First-principles data

| crystal | symmetry | case | functional | remark | result |
|---|---|---|---|---|---|
| Ge4MgS2 | R-3m, no. 166 | wavelength: 850, thickness: 1500, diameter: 30, bias: 3, gap: HSE06, bands: hse06, shift: 0.22 | a photodiode's simulation (drift-diffusion from r2SCAN and HSE06, with an input set by hand) | with an input set by hand | bandwidth (BW) as a photodiode 27.18 GHz; quantum efficiency η at λ = 850 nm 7 %; bandwidth-efficiency product 1.86 GHz; saturation current density J_sat 3760.8 A/cm² |
| CsZnInAs2 | Pnma | wavelength: 940, thickness: 600, diameter: 5, bias: 1.2, gap: HSE06, bands: hse06 | a photodiode's simulation (drift-diffusion, with HSE06's gap and carriers and r2SCAN's spectrum) | - | bandwidth (BW) as a photodiode 55.49 GHz; quantum efficiency η at λ = 940 nm 84 %; bandwidth-efficiency product 46.48 GHz; saturation current density J_sat 21074.3 A/cm² |
| YCdSnSbO7 | Imma | wavelength: 248, thickness: 2000, diameter: 50, bias: 3, gap: HSE06, bands: semilocal | a photodiode's simulation (drift-diffusion, with HSE06's gap and AMSET on r2SCAN's bands) | - | bandwidth (BW) as a photodiode 4.88 GHz; quantum efficiency η at λ = 248 nm 100 %; bandwidth-efficiency product 4.88 GHz; saturation current density J_sat 504.5 A/cm² |
| hexagonal barium aluminate | P6_3, no. 173 | wavelength: 160, thickness: 2000, diameter: 50, bias: 3, gap: HSE06, bands: semilocal | a photodiode's simulation (drift-diffusion, with HSE06's gap and AMSET on r2SCAN's bands) | without piezoelectric scattering | bandwidth (BW) as a photodiode 1.37 GHz; bandwidth-efficiency product 1.37 GHz; saturation current density J_sat 122.8 A/cm² |
| cubic spinel zinc gallate | - | wavelength: 266, thickness: 1200, diameter: 40, bias: 3, gap: HSE06, bands: semilocal | a photodiode's simulation (drift-diffusion, with HSE06's gap and AMSET on r2SCAN's bands) | - | bandwidth (BW) as a photodiode 15.95 GHz; quantum efficiency η at λ = 266 nm 98 %; bandwidth-efficiency product 15.64 GHz; saturation current density J_sat 3197.0 A/cm² |
| MgTe2Zn | I-42d, no. 122 | wavelength: 455, thickness: 2000, diameter: 80, bias: 5, gap: HSE06, bands: semilocal | a photodiode's simulation (drift-diffusion, with HSE06's gap and AMSET on r2SCAN's bands) | - | bandwidth (BW) as a photodiode 9.39 GHz; quantum efficiency η at λ = 455 nm 99 %; bandwidth-efficiency product 9.33 GHz; saturation current density J_sat 806.2 A/cm² |
| Ru4Te7Se | R3 | wavelength: 670, thickness: 2500, diameter: 30, bias: 5, gap: HSE06, bands: semilocal | a photodiode's simulation (drift-diffusion, with HSE06's gap and AMSET on r2SCAN's bands) | - | bandwidth (BW) as a photodiode 8.16 GHz; quantum efficiency η at λ = 670 nm 100 %; bandwidth-efficiency product 8.12 GHz; saturation current density J_sat 1602.3 A/cm² |
| Ba3Bi2O6 | I4/mmm, no. 139 | - | a photodiode's simulation (drift-diffusion, with HSE06's gap and carriers and r2SCAN's spectrum) | for evenly absorbed light, since the calculation absorbs none | bandwidth (BW) as a photodiode 1.80 GHz; saturation current density J_sat 1103.1 A/cm² |
| In2Al3BiSb4 | R3m | wavelength: 980, thickness: 1000, diameter: 20, bias: 1, gap: HSE06, bands: hse06 | a photodiode's simulation (drift-diffusion, with HSE06's gap and carriers and r2SCAN's spectrum) | - | bandwidth (BW) as a photodiode 41.08 GHz; quantum efficiency η at λ = 980 nm 78 %; bandwidth-efficiency product 32.18 GHz; saturation current density J_sat 3620.4 A/cm² |
| O4SnZr | Pca2_1, no. 29 | wavelength: 193, thickness: 1200, diameter: 40, bias: 3, gap: HSE06, bands: semilocal | a photodiode's simulation (drift-diffusion, with HSE06's gap and AMSET on r2SCAN's bands) | - | bandwidth (BW) as a photodiode 10.26 GHz; quantum efficiency η at λ = 193 nm 100 %; bandwidth-efficiency product 10.26 GHz; saturation current density J_sat 1960.5 A/cm² |
| AlAs4GaGeHg | P-42_1m, no. 113 | - | a photodiode's simulation (drift-diffusion, with HSE06's gap and carriers and r2SCAN's spectrum) | - | bandwidth (BW) as a photodiode 69.37 GHz; bandwidth-efficiency product 58.70 GHz; saturation current density J_sat 25072.0 A/cm²; quantum efficiency η at λ = 940 nm 85 % |
| Ge8S3Tl4 | R-3m, no. 166 | - | a photodiode's simulation (drift-diffusion, with HSE06's gap and carriers and r2SCAN+rVV10's spectrum) | - | bandwidth (BW) as a photodiode 13.02 GHz; bandwidth-efficiency product 13.00 GHz; saturation current density J_sat 1154.1 A/cm²; quantum efficiency η at λ = 850 nm 100 % |
| GeMg2Sb4Sn | I-4, no. 82 | wavelength: 850, thickness: 1000, diameter: 20, bias: 1, gap: HSE06, bands: hse06 | a photodiode's simulation (drift-diffusion, with HSE06's gap and carriers and r2SCAN's spectrum) | - | bandwidth (BW) as a photodiode 42.21 GHz; quantum efficiency η at λ = 850 nm 100 %; bandwidth-efficiency product 42.20 GHz; saturation current density J_sat 2802.4 A/cm² |
| NbRbS2 | P-6m2, no. 187 | wavelength: 850, thickness: 1500, diameter: 20, bias: 2, gap: HSE06, bands: hse06 | a photodiode's simulation (drift-diffusion, with HSE06's gap and carriers and r2SCAN+rVV10's spectrum) | - | bandwidth (BW) as a photodiode 6.47 GHz; quantum efficiency η at λ = 850 nm 98 %; bandwidth-efficiency product 6.31 GHz; saturation current density J_sat 603.6 A/cm² |
| BiCdO3 | R3 | wavelength: 430, thickness: 400, diameter: 20, bias: 0.8, gap: HSE06, bands: semilocal | a photodiode's simulation (drift-diffusion, with HSE06's gap and AMSET on r2SCAN's bands) | - | bandwidth (BW) as a photodiode 3.05 GHz; quantum efficiency η at λ = 430 nm 47 %; bandwidth-efficiency product 1.43 GHz; saturation current density J_sat 1829.0 A/cm² |
| RuAs4 | C2/c | wavelength: 980, thickness: 1000, diameter: 20, bias: 1, gap: HSE06, bands: hse06 | a photodiode's simulation (drift-diffusion, with HSE06's gap and carriers and r2SCAN+rVV10's spectrum) | for evenly absorbed light, since the calculation absorbs none | bandwidth (BW) as a photodiode 21.43 GHz; saturation current density J_sat 2932.5 A/cm² |